{"compound": "NaZnSO4F", "space_group": "C2/c", "method": "hybrid DFT (HSE06)", "theoretical widest gap near the Fermi level [eV]": 6.571, "theoretical gap between filled and empty levels [eV]": 6.571}
{"compound": "V5Ge", "space_group": "Cmmm", "method": "DFT (PBEsol)", "density of states within about 0.2 eV of the Fermi level [states/eV per atom]": 0.911, "shear modulus (Hill average) [GPa]": 69.33, "Young's modulus (Hill average) [GPa]": 186.2, "Poisson's ratio (Hill average)": 0.343, "longitudinal speed of sound in a polycrystal [km/s]": 6.463, "transverse speed of sound in a polycrystal [km/s]": 3.159}
{"compound": "MgPb2SnSe4", "space_group": "C2/m", "system": "(010) surface, 8.3 Å film", "method": "DFT (PBEsol)", "surface energy [J/m2]": 0.37}
{"compound": "Ag2GeTe3", "space_group": "Cmc2_1", "system": "(110) facet, 6.6 Å film", "method": "DFT (PBEsol)", "theoretical band gap [eV]": 0.73, "lab value": "bulk Ag2GeTe3 (phase not stated): band gap 0.25 eV (thermal gap, transport)"}
{"compound": "LaCu3Ge2", "space_group": "P6_3/mmc", "system": "(10-10) facet, 7.1 Å film", "method": "HSE12", "density of states within about 0.2 eV of the Fermi level [states/eV per atom]": 0.338}
{"compound": "Mn2Cr3FeO8", "space_group": "R-3m", "system": "neutral oxygen monovacancy (V_O) (next to 3 Cr and 1 Mn), 28-atom cell", "method": "r²SCANh", "remark": "doubtful", "theoretical widest gap near the Fermi level [eV]": 1.231}
{"compound": "Sc4IrNi2", "space_group": "R-3m", "method": "DFT (PBEsol)", "density of states within about 0.4 eV of the Fermi level [states/eV per atom]": 0.622}
{"compound": "Hf3SnO8", "space_group": "P-43m", "method": "TM", "energy of formation [eV/atom]": -3.16}